compound; symmetry; functional; remark; highest zone-center phonon frequency [cm⁻¹]
triclinic Ba3O11Te4; P-1, #2; DFT (r2SCAN); without LO-TO splitting; 782
MgV3O8; C2/c; r2SCAN+U; without LO-TO splitting; 1053
monoclinic MnSe3Zr; P21/m, #11; r2SCAN+rVV10; without LO-TO splitting; 260
monoclinic Gd4K2Na2Nb2O13; C2/c, #15; DFT (r2SCAN); without LO-TO splitting; 812
half-Heusler BiMgNi; F-43m, #216; DFT (r2SCAN); without LO-TO splitting; 227
FeV2O6; C2/c; r2SCAN+U; without LO-TO splitting; 951
Ag2NiScF7; Imm2; r2SCAN+U; without LO-TO splitting; 561
monoclinic As3S6Sc; P21/m, #11; r2SCAN+rVV10; "has imaginary modes; without LO-TO splitting"; 392
NbTe4; P4/mcc; r2SCAN+rVV10; "has imaginary modes; without LO-TO splitting"; 223
monoclinic BaO10Si3Y2; P21/m, #11; DFT (r2SCAN); without LO-TO splitting; 1064
MnVF5·2H2O; Imma; r2SCAN+U; without LO-TO splitting; 3641
triclinic GaPS3Se; P1, #1; DFT (r2SCAN); without LO-TO splitting; 537
tetragonal Au2Ge2Sr; I4/mmm, #139; DFT (r2SCAN); without LO-TO splitting; 217
RuGa2; Fddd; DFT (r2SCAN); without LO-TO splitting; 292
monoclinic IrNbO6Sr2; C2/m, #12; DFT (r2SCAN); without LO-TO splitting; 812
CuMgF4; I4/mcm; DFT (r2SCAN); "has imaginary modes; without LO-TO splitting"; 550